Calculated properties

hydrogen interstitial (H_i) in a-InGaZnO4 quenched at a rate of 270 K/ps (S3 (168-atom structural model)) was studied in HISS + transition-state theory with r2SCAN prefactors (remark: a learned potential made the glass; the activation energy is too high, to judge by measurements), where its Arrhenius activation energy of the defect diffusivity (q = +1, 100–400 °C) equals 1.66 eV and its common logarithm of the pre-exponential diffusion constant D₀ in cm² s⁻¹, charge state +1, 100 to 400 °C equals -1.2.